Computed values

Calculations on a Pt substitutional on Ga in ordered Ga0.25Al0.75P (#215) (ordered phase of the alloy) with DD-RSH-CAM yield a Pt–P nearest-neighbour bond length for charge +2 of 2.31 Å, a Pt displacement from the ideal lattice site, charge state +2 of 0.06 Å, a Pt–P nearest-neighbour bond length for charge +1 of 2.32 Å, a Pt displacement from the ideal lattice site, charge state +1 of 0.14 Å, a Pt–P nearest-neighbour bond length for charge 0 of 2.36 Å and a Pt displacement from the ideal lattice site, charge state 0 of 0.01 Å.